PBEsol+DMFT run on PtCu3 (Pm-3m), Nb substituting for Pt, 1 in 8 finished: largest lasting moment of a d shell in the paramagnet = 0.310 μB, largest instantaneous moment of a d shell = 1.819 μB
PBEsol+DMFT run on double perovskite Sr2GdRuO6, neutral ruthenium monovacancy (V(Ru)), calculated in a cell of 40 atoms (remark: not the ground state) finished: largest lasting moment of a d shell in the paramagnet = 2.053 μB, largest instantaneous moment of a d shell = 2.451 μB
PBEsol+DMFT run on CoNi (P-3m1), neutral nickel monovacancy (V(Ni)), calculated in a cell of 36 atoms finished: largest lasting moment of a d shell in the paramagnet = 0.877 μB, largest instantaneous moment of a d shell = 1.655 μB
PBEsol+DMFT run on CuMn2S4 (I41/amd), Ge substituting for Mn, 1 in 8 finished: largest lasting moment of a d shell in the paramagnet = 3.407 μB, largest instantaneous moment of a d shell = 3.617 μB
PBEsol+DMFT run on VPd2NiGe2 (P-4m2) finished: largest lasting moment of a d shell in the paramagnet = 1.725 μB, largest instantaneous moment of a d shell = 2.458 μB
PBEsol+DMFT run on MnNi5Se8 (I-4m2) finished: largest lasting moment of a d shell in the paramagnet = 1.865 μB, largest instantaneous moment of a d shell = 2.733 μB
PBEsol+DMFT run on Y5Pd4In (P4/mmm), (101) surface, 6.9 Å film finished: largest lasting moment of a d shell in the paramagnet = 0.017 μB, largest instantaneous moment of a d shell = 0.787 μB, mass enhancement of the quasiparticles = 1.006
PBEsol+DMFT run on YFe4Si2 (P4_2/mnm), (100) face, film 3.5 angstroms in thickness finished: largest lasting moment of a d shell in the paramagnet = 2.195 μB, largest instantaneous moment of a d shell = 2.559 μB
PBEsol+DMFT run on Mn2CoAl (F-43m), silicon substituting for cobalt (Si(Co)), 1 out of 8 finished: largest lasting moment of a d shell in the paramagnet = 3.276 μB, largest instantaneous moment of a d shell = 3.502 μB
PBEsol+DMFT run on Cr3C2 (Cmcm), (110) face, film 5.3 angstroms in thickness finished: largest lasting moment of a d shell in the paramagnet = 0.600 μB, largest instantaneous moment of a d shell = 2.079 μB, mass enhancement of the quasiparticles = 1.423
PBEsol+DMFT run on CaMnFeSi2 (I-4m2), (100) face, film 7.7 angstroms in thickness finished: largest lasting moment of a d shell in the paramagnet = 3.231 μB, largest instantaneous moment of a d shell = 3.421 μB
PBEsol+DMFT run on Ba3NiSb2O9 (P-3m1), neutral antimony monovacancy (V(Sb)), calculated in a cell of 30 atoms finished: largest lasting moment of a d shell in the paramagnet = 1.550 μB, largest instantaneous moment of a d shell = 1.713 μB